* NbCu$_2$Al in P4mm: DFT-PBEsol elastic stiffness coefficient c$_{13}$ 139.3 GPa, elastic stiffness coefficient c$_{33}$ 186.8 GPa, elastic stiffness coefficient c$_{44}$ 118.7 GPa, intraband plasma frequency ω$_p$ (isotropic average) 5.119 eV, ħω_p,ab 5.346 eV, intraband plasma energy for polarisation parallel to the c axis 4.630 eV